{"compound": "Li4BaBi2", "space_group": "C2/m", "method": "PBEsol", "unit-cell parameter a [Å]": 8.349, "b lattice parameter [Å]": 4.823, "lattice constant c [Å]": 9.200, "ρ [g/cc]": 5.484, "average distance from each atom to its closest neighbor [Å]": 2.940, "average bond length from Bi to its 7 closest atoms [Å]": 2.934}
{"compound": "Mg2CuAs2O8", "space_group": "P-1", "system": "(001) surface, 12.4 Å film", "method": "HSE06", "calculated band gap [eV]": 4.08}
{"compound": "vacancy-ordered double perovskite Cs₂SnBr₆(111) surface", "system": "12.5 Å film", "method": "PBEsol", "surface formation energy [J/m^2]": 0.07}
{"compound": "I2 Mg2 Se1", "space_group": "R-3m", "system": "2D form, 1 layer", "method": "HSE06+D3", "valence band maximum below the vacuum level [eV]": 6.76}
{"compound": "intermetallic Ti₃RuPd₄(110) surface", "space_group": "P4/mmm", "system": "9.0 Å film", "method": "PET-OMAD-S (machine-learned potential)", "surface formation energy [J/m^2]": 1.77}
{"compound": "ordered Hf₀.₂₅Zr₀.₇₅Se₂", "space_group": "R-3m", "system": "2D form, 1 layer", "method": "rVV10", "directionally averaged hole effective mass (harmonic mean) [m0]": 0.181}
{"compound": "C2 Hf3 N2 Zr1(010) surface", "space_group": "C2/m", "system": "8.1 Å film", "method": "TM", "remark": "doubtful: it includes the strain energy of another functional's geometry", "surface formation energy [J/m^2]": 3.52}
{"compound": "Mg6AuGa", "space_group": "I4/mmm", "method": "HSE06", "density of states N(E) averaged over approximately EF ± 0.2 eV [states/eV per atom]": 0.294}
{"compound": "intermetallic Fe₅Ga(100) surface", "space_group": "Cmmm", "system": "7.8 Å film", "method": "HSE06", "net magnetic moment μ [μB/atom]": 2.44}
{"compound": "Al3 Ga3 N4 P2", "space_group": "P3m1", "system": "C on the N site (C_N) (site 3 of 4), 1 in 12", "method": "r2SCAN", "density of states N(E) averaged over approximately EF ± 0.4 eV [states/eV per atom]": 0.053}
{"compound": "intermetallic Ba₄AgIn(101) surface", "space_group": "P4/mmm", "system": "15.9 Å film", "method": "HISS", "calculated band gap [eV]": 0.00}
{"compound": "intermetallic Sr₅Ga₂Al₃Sn", "space_group": "P-6m2", "system": "Zn on the Ga site (Zn_Ga), 1 in 6", "method": "SevenNet-0 (machine-learned potential)", "energy of substitution [eV]": 0.44}
{"compound": "Cs4 S1 Se4 Te1", "space_group": "Cm", "method": "PBEsol", "me* [m0]": 0.53}
{"compound": "Nb3Rh", "space_group": "Pm-3n", "system": "Sb substituting for Rh, 1 in 8", "method": "PET-MAD-S 1.6 (machine-learned potential)", "energy of substitution [eV]": 0.05}
{"compound": "N2 P1 Zr4", "space_group": "Cmcm", "system": "neutral interstitial He atom (Heᵢ), 28-atom cell", "method": "HSE06", "density of states N(E) averaged over approximately EF ± 0.4 eV [states/eV per atom]": 0.346}
{"compound": "MgS2C2O6F6", "space_group": "R-3", "system": "sheet, 2 layers", "method": "vdW-DF-cx", "electron affinity (EA) [eV]": 1.32}
{"compound": "Co2 H3 Mo2 Na1 O10", "space_group": "C2/m", "system": "Ga on the Co site (Ga_Co), 1 in 4", "method": "WC", "remark": "doubtful", "calculated largest energy gap near the Fermi level [eV]": 0.342}
{"compound": "rubidium nickel sulfide Rb₂NiS₂", "system": "slab cut parallel to the (010) plane, about 11 Å thick (on the ordered crystal's own axes), with Te for the outermost S", "method": "LDA", "calculated band gap [eV]": 0.00}
{"compound": "intermetallic Cr₅Co(100) surface", "space_group": "Cmmm", "system": "5.9 Å film", "method": "PBEsol", "remark": "doubtful", "density of states N(E) averaged over approximately EF ± 0.2 eV [states/eV per atom]": 1.160, "electron spin polarization in an energy window around EF [%]": 14.88, "highest spin magnetic moment among all atomic sites [μB]": 1.692}
{"compound": "cobalt platinum nickel silicide CoPtNi₂Si₂", "space_group": "P4mm", "method": "PBEsol", "density of states N(E) averaged over approximately EF ± 0.4 eV [states/eV per atom]": 0.662}
{"compound": "Al1 Ga2 N2 P1", "space_group": "Imm2", "method": "PET-MAD-S 1.6 (machine-learned potential)", "remark": "without LO-TO splitting", "ω_max(Γ) [cm⁻¹]": 665}
{"compound": "intermetallic NiAl₂Ru₂", "space_group": "P4/m", "method": "PET-OMat-S (machine-learned potential)", "heat of formation [eV atom⁻¹]": -0.47}
{"compound": "sodium indium bromide Na₄InBr₅", "space_group": "I4/m", "system": "(100) face, 14.4 Å film", "method": "HSE06", "valence band maximum below the vacuum level [eV]": 4.60}
{"compound": "intermetallic Ni₄Cu₂Ag", "space_group": "Amm2", "method": "PBEsol+DMFT", "calculated band gap [eV]": 0.00}
{"compound": "SrRuOsO6", "space_group": "P312", "system": "S substituting for O, 5.56% S", "method": "TASK", "remark": "doubtful: a missing or small moment may come from starting with too little spin, or none", "highest spin magnetic moment among all atomic sites [μB]": 0.055}
{"compound": "In2 Sb1 Te1", "space_group": "P4/mmm", "system": "neutral vacant In site (Va_In) (next to 4 Sb and 2 Te), 32-atom cell, from the pure elements", "method": "BEEF-vdW", "remark": "doubtful: it includes the strain energy of another functional's geometry", "formation energy E_f [eV]": 0.75}
{"compound": "SrTiO3", "space_group": "R-3c", "method": "HSE06", "calculated largest energy gap near the Fermi level [eV]": 3.387, "calculated energy separation between the highest filled and lowest empty states [eV]": 3.387, "expt.": "SrTiO3 (Pm-3m): band gap 3.2 eV (298 K)"}
{"compound": "C1 Hf1 N1 Zr1(100) surface", "space_group": "I-4m2", "system": "9.2 Å film", "method": "r2SCAN", "density of states N(E) averaged over approximately EF ± 0.2 eV [states/eV per atom]": 0.158}
{"compound": "lanthanum aluminum germanide LaAlGe₂", "space_group": "P-3m1", "method": "HSEsol", "elastic constant C33 [GPa]": 127.2, "elastic constant C44 [GPa]": 53.81, "Poisson's ratio (Voigt–Reuss–Hill average)": 0.300, "longitudinal wave velocity of the polycrystalline aggregate [km/s]": 4.628, "isotropic aggregate VS [km/s]": 2.474, "elastic-constant Debye temperature TD [K]": 292.1}
{"compound": "intermetallic SrZnGa", "space_group": "Imm2", "method": "rev-vdW-DF2", "density of states N(E) averaged over approximately EF ± 0.4 eV [states/eV per atom]": 0.451}
{"compound": "Ge1 O5 Sn1 Zn1", "space_group": "C2/c", "method": "PBEsol", "heat of formation [eV atom⁻¹]": -1.66}
{"compound": "intermetallic TaAlCoCu₃", "space_group": "R3m", "method": "PET-OMat-S (machine-learned potential)", "mean atomic volume [Å³/atom]": 13.1}